First-principles data

We ran HSE06 ΔSCF on r2SCAN+rVV10 geometries on a surface O atom (bonded to 3 Hf, and to Zn of the adsorbate; 1.9 Å below the adsorbate-free surface's top heavy atom) beside the adsorbed product of the step O-H* + ZnEt2 → O-ZnEt* + C2H6 on hydroxylated monoclinic HfO2(-111), with 2.3 terminal OH, 2.3 bridging OH and 2.3 H2O per nm² (coverage 0.76 per nm²) (remark: its lab check passed, but had no case like this; the product may have lower forms) and found that its E<sub>B</sub>(O 1s) (adsorbate-free surface E<sub>vac</sub> = 0, calibrated to one experimental line) is 534.52 eV and its O 1s BE shift from the substrate signal is -0.21 eV.